Calculated properties

| Crystal | Space group | Functional | Remark | Result |
|---|---|---|---|---|
| Na₃AsSe₄ | I4̄3m | DFT-PBEsol | - | elastic stiffness c44 2.50 GPa; polycrystalline longitudinal elastic wave velocity v_l 2.736 km s⁻¹ |
| Fe3Ag3O4 | R-3m | PET-OMat-S (machine-learned potential) | not the ground state | elastic stiffness c44 1.21 GPa; Poisson's ratio ν_H in the Hill approximation 0.423 |
| Ti3WRu2 | P4/mmm | PET-MAD-S 1.6 (machine-learned potential) | - | elastic stiffness c44 64.62 GPa; Poisson's ratio ν_H in the Hill approximation 0.299; polycrystalline longitudinal elastic wave velocity v_l 5.311 km s⁻¹; polycrystalline shear wave velocity 2.842 km s⁻¹; Debye characteristic temperature from elastic data 383.2 K |
| NbTiGe | I4/mmm | MACE-MPA-0 (machine-learned potential) | - | elastic stiffness c44 74.73 GPa; Poisson's ratio ν_H in the Hill approximation 0.318; polycrystalline longitudinal elastic wave velocity v_l 6.018 km s⁻¹; polycrystalline shear wave velocity 3.107 km s⁻¹; Debye characteristic temperature from elastic data 407.6 K |
| ordered Sr₁.₅Ca₀.₅Cu | P4/mmm | SevenNet-0 (machine-learned potential) | - | elastic stiffness c44 7.50 GPa; Poisson's ratio ν_H in the Hill approximation 0.319; polycrystalline longitudinal elastic wave velocity v_l 3.058 km s⁻¹; polycrystalline shear wave velocity 1.577 km s⁻¹; Debye characteristic temperature from elastic data 163.4 K |
| ordered Ga₀.₄Al₀.₆P₀.₄Sb₀.₆ | R3m | PET-MAD-S 1.6 (machine-learned potential) | - | elastic stiffness c44 30.45 GPa; Poisson's ratio ν_H in the Hill approximation 0.264; hardness (Vickers, empirical estimate) 5.117 GPa; polycrystalline longitudinal elastic wave velocity v_l 5.005 km s⁻¹; polycrystalline shear wave velocity 2.833 km s⁻¹; Debye characteristic temperature from elastic data 318.8 K |
| Ti4C2AsSe | P-6m2 | PET-MAD-S 1.6 (machine-learned potential) | - | elastic stiffness c44 147.1 GPa; Poisson's ratio ν_H in the Hill approximation 0.177; polycrystalline longitudinal elastic wave velocity v_l 7.348 km s⁻¹; polycrystalline shear wave velocity 4.603 km s⁻¹; Debye characteristic temperature from elastic data 635.9 K |
| SnZnO₃ | R32 | rigid-ion Morse (force field) | - | elastic stiffness c44 74.55 GPa; Poisson's ratio ν_H in the Hill approximation 0.296; polycrystalline longitudinal elastic wave velocity v_l 6.141 km s⁻¹; polycrystalline shear wave velocity 3.307 km s⁻¹; Debye characteristic temperature from elastic data 492.1 K |
| GaAlMn₂LaGe | P4mm | hybrid DFT (HSE06) | doubtful: it relaxed to a cell whose proportions differ from the given one's by over 8% | elastic stiffness c44 -55.66 GPa; maximum local spin moment 4.345 μB |
| Al₂MgHf | P4/mmm | PET-OMat-S (machine-learned potential) | - | elastic stiffness c44 72.70 GPa; Poisson's ratio ν_H in the Hill approximation 0.208; polycrystalline longitudinal elastic wave velocity v_l 5.463 km s⁻¹; polycrystalline shear wave velocity 3.318 km s⁻¹; Debye characteristic temperature from elastic data 415.1 K |
| Al₃In₄As₂P₅ | R3m | PET-OMat-S (machine-learned potential) | - | elastic stiffness c44 30.17 GPa; Poisson's ratio ν_H in the Hill approximation 0.270; hardness (Vickers, empirical estimate) 5.196 GPa; polycrystalline longitudinal elastic wave velocity v_l 5.196 km s⁻¹; polycrystalline shear wave velocity 2.915 km s⁻¹; Debye characteristic temperature from elastic data 331.4 K |
| PbGa₂BaO₆ | R3̄ | MACE-MPA-0 (machine-learned potential) | - | elastic stiffness c44 17.86 GPa; Poisson's ratio ν_H in the Hill approximation 0.334; polycrystalline longitudinal elastic wave velocity v_l 4.778 km s⁻¹; polycrystalline shear wave velocity 2.385 km s⁻¹; Debye characteristic temperature from elastic data 314.7 K |